{"formula": "insertion reaction Ta(CH3)3Cl2 + SiF2 → Ta(SiF2CH3)(CH3)2Cl2 in the gas phase", "xc": "ωB97X-D3(BJ)", "Ta-C distance (reacting bond in the first reactant) [Å]": 2.14, "Ta-C Mayer bond order (reacting bond in the first reactant)": 1.10, "Hirshfeld charge on the Ta in the first reactant [e]": 0.68}
{"formula": "gas-phase protolysis TaH3Cp2 + PH3 → TaH3(PH2)Cp + CpH", "xc": "ωB97X-D3(BJ)", "Ta-C distance (reacting bond in the first reactant) [Å]": 2.38, "Ta-C Mayer bond order (reacting bond in the first reactant)": 2.00, "Hirshfeld charge on the Ta in the first reactant [e]": 0.25, "H-P distance (reacting bond in the second reactant) [Å]": 1.42, "H-P Mayer bond order (reacting bond in the second reactant)": 0.98}